## amorphous Si3N4 with 4.3×10¹⁴ cm⁻² NH2 and 4.3×10¹⁴ cm⁻² NH, reaction [C7H5O2]* + HfCl4 → Cl* + [C7H5O2]HfCl3 at a full inhibitor layer of benzoic acid (bound by PhCOOH + NH2* → C7H5O2* + NH3; 4.3 per nm²), 1.16 nm² surface unit cell
r²SCAN+rVV10 results
remark: not checked against measurements; its edge-sharing tetrahedra may be unusually reactive; one patch of a glass that a learned potential made; the slab has a lower form
reaction energy with the products still adsorbed, referenced to the separated reactants: 0.69 eV
reaction energy to the fully separated products, referenced to the separated reactants: 0.34 eV

## MoCl5(ads) → MoCl4(ads) + Cl(ads) on Mo(110) at an O precoverage of 10.7 nm⁻², 1.12 nm² surface supercell
optB88-vdW//rev-vdW-DF2 results
remark: the same calculation in rev-vdW-DF2 missed its lab check on clean surfaces' barriers; the layer has a lower arrangement that the search missed; the layer rearranges into a higher form than its reference, and a lower one may exist; the clean surface's value is doubtful; further bonds break past the saddle
TS energy shift, covered minus clean surface, gas-referenced: 4.13 eV